Computed values

Q: What does DFT (r2SCAN) give for Li2EuSi in Pmmn?
A: The formation energy is -0.4 eV per atom.